First-principles data

crystal & symmetry & method & result \\
\hline
ScGa$_{2}$AlO$_{6}$ & P$\bar{6}$m2, no. 187 & r2SCAN+rVV10 & elastic constant C13 99.76 GPa; elastic constant C33 342.7 GPa; elastic constant C44 88.91 GPa; Poisson's ratio (Hill average) 0.368; longitudinal speed of sound in a polycrystal 7.604 km/s; transverse speed of sound in a polycrystal 3.477 km/s \\
MgCdZnTe$_{3}$ & P3m1, no. 156 & r2SCAN & elastic constant C13 26.91 GPa; elastic constant C33 75.75 GPa; elastic constant C44 13.68 GPa; Poisson's ratio (Hill average) 0.327; longitudinal speed of sound in a polycrystal 3.558 km/s; transverse speed of sound in a polycrystal 1.803 km/s \\
Al$_{2}$AsSb & P3m1, no. 156 & PBEsol+D3 & elastic constant C13 32.57 GPa; elastic constant C33 135.4 GPa; elastic constant C44 26.41 GPa; Poisson's ratio (Hill average) 0.280; Vickers hardness (empirical estimate) 4.935 GPa; longitudinal speed of sound in a polycrystal 5.170 km/s \\
Al2TeSe & R3m & LDA & elastic constant C13 10.44 GPa; elastic constant C33 31.77 GPa; elastic constant C44 9.14 GPa \\
HgPbS$_{2}$ & P4/mmm, no. 123 & PBEsol & elastic constant C13 37.87 GPa; elastic constant C33 126.0 GPa; elastic constant C44 17.37 GPa; Poisson's ratio (Hill average) 0.332; longitudinal speed of sound in a polycrystal 3.419 km/s; transverse speed of sound in a polycrystal 1.716 km/s \\
ScGa$_{2}$AlS$_{6}$ & R3, no. 146 & LDA & elastic constant C13 64.42 GPa; elastic constant C33 149.8 GPa; elastic constant C44 31.87 GPa; Poisson's ratio (Hill average) 0.337; longitudinal speed of sound in a polycrystal 6.249 km/s; transverse speed of sound in a polycrystal 3.098 km/s \\
Li2Ag & P6/mmm & PBEsol & elastic constant C13 17.79 GPa; elastic constant C33 113.5 GPa; elastic constant C44 9.81 GPa; Poisson's ratio (Hill average) 0.320; longitudinal speed of sound in a polycrystal 3.655 km/s; transverse speed of sound in a polycrystal 1.881 km/s \\
ReSeTe & P-3m1 & rVV10 & elastic constant C13 19.68 GPa; elastic constant C33 56.31 GPa; elastic constant C44 13.03 GPa; largest spin moment on one atom 0.538 μB; Poisson's ratio (Hill average) 0.364 \\
In2SeS & R3m & PBE+D3(BJ) & elastic constant C13 14.03 GPa; elastic constant C33 34.71 GPa; elastic constant C44 10.42 GPa; Poisson's ratio (Hill average) 0.271 \\
ZrMoC$_{2}$ & P4/mmm, no. 123 & r2SCAN & elastic constant C13 120.0 GPa; elastic constant C33 619.0 GPa; elastic constant C44 171.3 GPa; Poisson's ratio (Hill average) 0.227; longitudinal speed of sound in a polycrystal 8.350 km/s; transverse speed of sound in a polycrystal 4.961 km/s \\
trigonal Al1 Ga2 In1 O6 & #164 & r2SCAN & elastic constant C13 129.9 GPa; elastic constant C33 332.3 GPa; elastic constant C44 107.8 GPa; Poisson's ratio (Hill average) 0.330; longitudinal speed of sound in a polycrystal 7.337 km/s; transverse speed of sound in a polycrystal 3.697 km/s \\
HgMg$_{3}$S$_{2}$Se$_{2}$ & P3m1, no. 156 & PBEsol & elastic constant C13 37.31 GPa; elastic constant C33 84.24 GPa; elastic constant C44 13.28 GPa; Poisson's ratio (Hill average) 0.366; longitudinal speed of sound in a polycrystal 4.245 km/s; transverse speed of sound in a polycrystal 1.952 km/s \\